Simulation summary

intermetallic SrZr2Pt2 [No. 139], neutral platinum vacancy defect, relative to the pure elements, supercell of 25 atoms | DFT-r2SCAN | formation energy E_f 4.9 eV